First-principles data

sodium aluminum selenide NaAlSe₂ (I4/mcm, #140)
functional: r2SCAN
crystal density: 3.73 g/cm3
energy above the convex hull of competing phases: 21 meV/atom
energy of cohesion: 3.64 eV/atom

PdAu₂Hg intermetallic (P4/mmm, #123)
functional: r2SCAN
mean atomic volume: 17.5 Å³/atom

BaCaNCl (R3m)
functional: r2SCAN+rVV10
static k value: 16.9

CsTl₇(TeO₃)₄ (P1, #1)
functional: G0W0 with spin-orbit coupling
calculated bandgap: 3.75 eV

Mg2Be2P2S (R-3m)
functional: time-dependent r2SCAN
main EELS peak energy (TDDFT): 18.2 eV

barium terbium cobalt oxide BaTb₂CoO₅ (Immm, #71)
functional: r2SCAN, quasi-harmonic to first order
mean linear thermal expansion coefficient at 300 K from r2SCAN: 10.8 ppm/°C
r2SCAN average linear TEC in the range 300–1000 K: 11.9 ppm/°C
mode-averaged Grüneisen parameter at 300 K calculated with the r²SCAN functional: 1.81
α_V B_T (300 K, r²SCAN): 4.56 MPa/K

barium palladium sulfide BaPdS₂ (Cmcm, #63)
functional: r2SCAN
magnetization M: 0.00 μ_B/atom

indium gallium selenide InGa₂Se₃ (Cm, #8), start: r²SCAN
functional: G0W0 from r2SCAN
lowest direct E_g^QP (G0W0 from r2SCAN): 1.82 eV
G₀W₀/r²SCAN gap difference E_g(direct) − E_g(fundamental): 0.00 eV